Computed values

an O vacancy with added 2 H near the interface of SiO2 on Si0.75Ge0.25(110) strained to Si (a-SiO₂ side of interface 1, d = 0.3 Å) was studied in DFT-r2SCAN (remark: one site in one model; shallow levels aren't counted), where its stable charge from the valence band maximum to the conduction band minimum of Si₀.₇₅Ge₀.₂₅ equals 0.00 e.